Simulation summary

## Fe3MnSi4 (R3)
PBEsol+DMFT results
maximum PM-phase persistent d-shell moment: 1.041 μB
maximum equal-time d-shell moment: 2.124 μB
quasi-particle mass in units of the bare band mass: 1.791

## Zn3As2 (P-3m1), on the lattice of Zn3Sb2
HSE06 results
DOS within ~0.2 eV of EF: 0.165 states/eV per atom

## marcasite-type FeSe2 (Pnnm)
r2SCAN results
wavenumber of the lowest-lying optical phonon at the Brillouin zone centre (negative if imaginary): 152.4 1/cm

## Ir₄Sb₄SeS₃ (R3, rhombohedral)
HSE06 results
calculated direct band gap: 2.253 eV
hole effective mass (harmonic mean over directions): 0.393 m0

## ZrGe₂SiO₈ (Cmmm, orthorhombic)
MACE-MPA-0 (machine-learned potential) results
V/N: 10.1 Å^3/atom

## Hf₄SnS₃Se₇ (P3m1, trigonal), +1.6% strain applied along the [11̄00] axis
r2SCAN+D3(BJ) results
strain energy per atom: 2.295 meV/atom
σ (uniaxial, tension positive): 1.943 GPa

## CoPtPd6Si8 (Pm)
r2SCAN results
remark: doubtful: it includes the strain energy of another functional's geometry
formation energy: -0.52 eV/atom

## CoN (F-43m), +1% biaxial strain in the (110) plane
v2-sregTM results
calculated band-gap energy: 0.00 eV

## TiSnTe₄ (Cmc2₁, orthorhombic)
PBEsol+DMFT results
maximum PM-phase persistent d-shell moment: 0.087 μB
maximum equal-time d-shell moment: 1.592 μB
quasi-particle mass in units of the bare band mass: 1.136

## Na2N2F (C2/m)
r2SCAN results
DOS within ~0.2 eV of EF: 0.343 states/eV per atom

## PtTl₂F₆ (P3̄m1, trigonal)
PET-MAD-S 1.6 (machine-learned potential) results
G_VRH: 13.62 GPa
VRH Young's modulus: 35.68 GPa
elastic tensor component C11: 58.61 GPa
elastic tensor component C12: 26.51 GPa
elastic tensor component C13: 19.12 GPa
elastic tensor component C33: 41.52 GPa

## ScTi₂BiO₆ (I4mm, tetragonal)
PBEsol+DMFT results
maximum PM-phase persistent d-shell moment: 0.940 μB
maximum equal-time d-shell moment: 1.397 μB
quasi-particle mass in units of the bare band mass: 4.162